{"formula": "SrSiAs2", "sg": "I-42d", "case": "(110) surface, 10.1 Å film", "xc": "DFT (PBEsol)", "ionization potential (IP) [eV]": 4.29}
{"formula": "CaLaPdCu", "sg": "F-43m", "case": "Sr substituting for La, 1 in 8", "xc": "MACE-MPA-0 (machine-learned potential)", "substitution energy E_sub [eV]": 0.35}
{"formula": "(11-20) KScSeTe surface", "sg": "#160", "case": "d_slab = 6.1 Å", "xc": "AM05", "remark": "doubtful: it includes the strain energy of another functional's geometry", "γ_surf [J/m²]": 0.49}
{"formula": "BFe", "sg": "#63", "case": "iron-site nickel, site fraction 1/12", "xc": "DFT-LDA", "near-Fermi-level density of states (DOS, window half-width ≈ 0.4 eV) [states/eV per atom]": 0.697, "spin polarisation of the electronic states near the Fermi level [%]": -46.62}
{"formula": "(110) CoGa4Rh3 surface", "sg": "#123", "case": "d_slab = 8.4 Å", "xc": "hybrid DFT (HSE06)", "magnetization M [μ_B/atom]": 0.15}
{"formula": "BaIrP", "sg": "Cmce", "case": "(001) surface, 3.8 Å film", "xc": "hybrid DFT (HSE06)", "ionization potential (IP) [eV]": 4.70}
{"formula": "Ga2Al2B2As5P", "sg": "C2", "xc": "vdW-DF2", "orientationally averaged effective hole mass (harmonic average) [mₑ]": 0.199}
{"formula": "Si2GeSn", "sg": "Ama2", "case": "neutral Si vacancy (next to 1 Ge and 3 Si), 32-atom cell, from the pure elements", "xc": "hybrid DFT (HSE06)", "remark": "doubtful: it includes the strain energy of another functional's geometry", "formation energy E_f [eV]": -0.01}
{"formula": "Al3Cu2PtZr3", "sg": "#157", "case": "neutral platinum on the aluminum site, simulation box of 27 atoms", "xc": "HISS", "near-Fermi-level density of states (DOS, window half-width ≈ 0.4 eV) [states/eV per atom]": 0.473}
{"formula": "VPt4SSe9", "sg": "P3m1", "case": "neutral Pt vacancy (site 2 of 4), 45-atom cell, from the pure elements", "xc": "rMS-RPBEl", "remark": "doubtful: it includes the strain energy of another functional's geometry", "formation energy E_f [eV]": 3.12}
{"formula": "(010) Cl4CsCu2Tl surface", "sg": "#23", "case": "d_slab = 7.9 Å", "xc": "DFT (PBEsol)", "γ_surf [J/m²]": 0.08}
{"formula": "B4Ta3", "sg": "#71", "case": "boron-site selenium (9-fold site), site fraction 1/20", "xc": "DFT (r2SCAN)", "substitution energy E_sub [eV]": 6.35}
{"formula": "O4SrW", "sg": "#13", "expt.": "O4SrW (I41/a): refractive index 1.8719 (at 589 nm, along c)", "xc": "HSE06+BSE", "binding energy E_bind of the lowest momentum-direct exciton [eV]": 1.417, "energy of the first bright exciton [eV]": 3.671, "BSE refractive index at 589 nm": 2.101}
{"formula": "C4Hf2SiZr", "sg": "#156", "xc": "DFT (r2SCAN)", "calculated energy band gap [eV]": 1.33}
{"formula": "(100) OSrTeZn surface", "sg": "#36", "case": "d_slab = 6.4 Å", "xc": "r2SCAN+rVV10", "remark": "doubtful: it includes the strain energy of another functional's geometry", "γ_surf [J/m²]": 0.58}
{"formula": "(100) Al4MoRu surface", "sg": "#65", "case": "d_slab = 9.0 Å", "xc": "DFT (r2SCAN)", "work function [eV]": 4.41}
{"formula": "(001) O3PTl surface", "sg": "#14", "case": "d_slab = 6.0 Å", "xc": "hybrid DFT (HSE06)", "electron affinity (EA) [eV]": 2.31}
{"formula": "ordered KI0.75Cl0.25", "sg": "#221", "xc": "DFT (PBEsol)", "ρ [g/cm3]": 2.928, "mean nearest-neighbor separation [Å]": 3.437, "lattice parameter a [Å]": 6.873, "mean interatomic distance between chlorine and its 6 nearest neighbouring atoms [Å]": 3.437, "mean interatomic distance between iodine and its 6 nearest neighbouring atoms [Å]": 3.437}
{"formula": "InGaAlP3", "sg": "P21", "case": "Tl substituting for In, 1 in 8", "xc": "hybrid DFT (HSE06)", "calculated largest energy gap near the Fermi level [eV]": 2.065, "calculated energy separation between the highest filled and lowest empty states [eV]": 2.065}
{"formula": "(10-10) Al3TiZr2 surface", "sg": "#194", "case": "d_slab = 4.7 Å", "xc": "BEEF-vdW", "remark": "doubtful: it includes the strain energy of another functional's geometry", "γ_surf [J/m²]": 1.70}
{"formula": "InLa3O3", "sg": "#12", "case": "neutral indium vacancy defect, supercell size: 28 atoms, reference: pure elements", "xc": "vdW-DF", "remark": "doubtful: it includes the strain energy of another functional's geometry", "formation energy E_f [eV]": 1.82}
{"formula": "(010) PbS2Sn surface", "sg": "#12", "case": "d_slab = 12.3 Å", "expt.": "bulk PbS2Sn (Pnma): optical gap 1.05 eV", "xc": "WC", "remark": "doubtful: the cells may differ in a second way, such as a distortion that only some of them made, so their differences needn't come from the stated change", "calculated energy band gap [eV]": 0.89}
{"formula": "Au2BiIn", "sg": "#59", "case": "indium-site cadmium, site fraction 1/8", "xc": "DFT (r2SCAN)", "lattice parameter a [Å]": 4.460, "lattice parameter b [Å]": 5.560, "unit-cell parameter c [Å]": 7.738, "average nearest-neighbor distance at the 6-coordinate dopant site [Å]": 2.869, "change in cell volume per atom [%]": -0.196}
{"formula": "(001) OZr2 surface", "sg": "#58", "case": "d_slab = 9.6 Å", "xc": "hybrid DFT (HSE06)", "calculated energy band gap [eV]": 0.00}
{"formula": "Co3Mo4", "sg": "#191", "xc": "hybrid DFT (HSE06)", "volume per atom [Å3/atom]": 12.9}
{"formula": "(010) CoGa4IrSc2 surface", "sg": "#38", "case": "d_slab = 8.1 Å", "xc": "HISS", "near-Fermi-level density of states (DOS, window half-width ≈ 0.2 eV) [states/eV per atom]": 0.426}
{"formula": "ordered Ta0.75Nb0.25W", "sg": "#47", "case": "neutral tantalum vacancy defect (site 1 of 2), supercell size: 32 atoms, reference: pure elements", "xc": "DFT (PBEsol)", "formation energy E_f [eV]": 5.12}
{"formula": "(10-10) BaIrO3 surface", "sg": "#186", "case": "d_slab = 19.8 Å", "expt.": "bulk BaIrO3 (9R, C2/m): optical gap 0.15 eV (single crystal, approximate, gap opening below the 180 K magnetic transition)", "xc": "hybrid DFT (HSE06)", "calculated energy band gap [eV]": 0.00}
{"formula": "Ge3La2MgNi4", "sg": "#115", "xc": "AM05", "near-Fermi-level density of states (DOS, window half-width ≈ 0.4 eV) [states/eV per atom]": 0.734}
{"formula": "Ba2MnSi3", "sg": "#69", "xc": "DFT (r2SCAN)", "enthalpy of formation [eV per atom]": -0.41}
{"formula": "Na2RbSe4Ta", "sg": "#121", "xc": "PET-MAD-S 1.6 (machine-learned potential)", "volume per atom [Å3/atom]": 31.7}
{"formula": "Cd6S2Se3Te", "sg": "#8", "xc": "hybrid DFT (HSE06)", "calculated largest energy gap near the Fermi level [eV]": 1.247, "calculated energy separation between the highest filled and lowest empty states [eV]": 1.247}